Simulation summary

Experiment gives MnCo2Sn (L2_1, Fm-3m) an ordered moment of 3.6 μB (for Mn). When MnCo2Sn in P4/mmm is calculated with BEEF-vdW, the density of states N(E) averaged over approximately EF ± 0.4 eV is 0.543 states/eV per atom, the spin polarisation near the Fermi level is 31.88 % and the highest spin moment of any atom is 3.192 μ_B. We ran GGA-PBEsol on lutetium on the scandium site in monoclinic yttrium scandium indium nitride (YScIn2N4) in #12 (1 out of 4) and found that its energy of substitution is 0.1 eV. We ran HISS on the (110) surface of rutile MoO2 in P42/mnm (3.5 Å film) (remark: doubtful) and found that its calculated bandgap energy is 0.2 eV. We ran HSE06 on a (010)-oriented surface of monoclinic Sc4BBrCl4 in #12 (d_slab = 3.6 Å) and found that its ionization potential (IP) is 3.3 eV.